Compound; Space group; Case; Method; Result; measured
Al2PSb; P-4m2; +2% uniaxial strain along [100], other dimensions held; PBEsol0; calculated minimum direct energy gap 1.790 eV; -
rock-salt SnAs; Fm3̄m; -; r2SCAN; bulk resistivity at room temperature 9.4 micro-ohm cm; resistivity 50 μΩ cm (298 K)
trigonal BaSb₂O₆; P3̄1m; on the lattice of SrSb2O6; PBE0@PBE; calculated minimum direct energy gap 5.612 eV; -
YScIn2N4; P4mm; -; SCAN; me* 0.35 m_e; -